compound, symmetry, theory, result
Rb2NaNbS4, P-1, r2SCAN+rVV10, electron mass (at 11° from [011]) 1.9 m_e; electron mass (at 22° from [11−1]) 2.1 m_e; electron mass (at 20° from a) 2.7 m_e
LiCuNp2O2Te2, P-4m2, DFT (r2SCAN), electron mass (in the ab plane) 2.7 m_e; electron mass (along c) 3.1 m_e
NaCa4(BO3)3, Ama2, DFT (r2SCAN), electron mass (along b) 0.52 m_e; electron mass (along a) 0.58 m_e; electron mass (along c) 0.68 m_e
SbP4O12, C2/c, DFT (r2SCAN), electron mass (at 14° from the normal to the ab plane) 9.2 m_e; electron mass (at 14° from a) 21 m_e; electron mass (along b) 30 m_e
C15H13NiS4, P-1, r2SCAN+rVV10, electron mass (along b) 23 m_e
Tl3UBr2Cl6, C2/m, r2SCAN+rVV10, electron mass (along b) 7.8 m_e; electron mass (at 2° from the normal to the ab plane) 12 m_e; electron mass (at 2° from a) 30 m_e
Na2SeO4, Cmcm, DFT (r2SCAN), electron mass (along a) 0.52 m_e; electron mass (along b) 0.57 m_e; electron mass (along c) 0.60 m_e
C12H12Br4CuN2, P-1, r2SCAN+rVV10, electron mass (at 3° from a) 15 m_e; electron mass (at 7° from the normal to the ab plane) 34 m_e